DFT results

1. Na₂Ti(OH)₆ (R3̄): r2SCAN+rVV10 electron DOS mass mde 27 m₀, conduction band effective density of states Nc at 300 K 3.6e+21 cm⁻³, spacing of the two lowest CBs 0.23 eV, hole effective mass 9.6 m₀, effective hole mass for density of states calculations 24 m₀, effective DOS Nv (T = 300 K) 2.9e+21 cm⁻³
2. Zn₃As₂ (P4₂/nmc): r2SCAN meta-GGA electron DOS mass mde 0.14 m₀, conduction band effective density of states Nc at 300 K 1.3e+18 cm⁻³, spacing of the two lowest CBs 0.29 eV, hole effective mass 0.39 m₀, effective hole mass for density of states calculations 1.3 m₀, effective DOS Nv (T = 300 K) 3.8e+19 cm⁻³ [measured: Zn3As2 (tetragonal): hole mass = 0.65 m_e]
3. RaPtCl5 (C2/c): r2SCAN+rVV10 electron DOS mass mde 1.8 m₀, conduction band effective density of states Nc at 300 K 6.2e+19 cm⁻³, ΔE to next CB (same spin) 0.00 eV, hole effective mass 0.10 m₀, effective hole mass for density of states calculations 2.5 m₀, effective DOS Nv (T = 300 K) 9.6e+19 cm⁻³
4. Sr₈Sb₅I (I4̄): r2SCAN+rVV10 electron DOS mass mde 3.7 m₀, conduction band effective density of states Nc at 300 K 1.8e+20 cm⁻³, spacing of the two lowest CBs 0.03 eV, hole effective mass 0.64 m₀, effective hole mass for density of states calculations 0.96 m₀, effective DOS Nv (T = 300 K) 2.3e+19 cm⁻³
5. ordered Na₀.₅Li₀.₅CaF₃ (R3): r2SCAN meta-GGA electron DOS mass mde 0.62 m₀, conduction band effective density of states Nc at 300 K 1.2e+19 cm⁻³, spacing of the two lowest CBs 2.00 eV, hole effective mass 23 m₀, effective hole mass for density of states calculations 23 m₀, effective DOS Nv (T = 300 K) 2.8e+21 cm⁻³
6. SrGdAgSe₂S (Cmcm): r2SCAN+rVV10 electron DOS mass mde 0.82 m₀, conduction band effective density of states Nc at 300 K 1.9e+19 cm⁻³, ΔE to next CB (same spin) 0.19 eV, hole effective mass 0.88 m₀, effective hole mass for density of states calculations 1.1 m₀, effective DOS Nv (T = 300 K) 2.9e+19 cm⁻³
7. NaTlRaO₃ (C2/c): r2SCAN meta-GGA electron DOS mass mde 0.32 m₀, conduction band effective density of states Nc at 300 K 4.6e+18 cm⁻³, spacing of the two lowest CBs 2.46 eV, hole effective mass 2.7 m₀, effective hole mass for density of states calculations 5.4 m₀, effective DOS Nv (T = 300 K) 3.1e+20 cm⁻³
8. Bi2FeSnO6 (P21/c): r2SCAN+U electron DOS mass mde 2.0 m₀, conduction band effective density of states Nc at 300 K 6.9e+19 cm⁻³, ΔE to next CB (same spin) 0.20 eV, hole effective mass 19 m₀, effective hole mass for density of states calculations 15 m₀, effective DOS Nv (T = 300 K) 1.5e+21 cm⁻³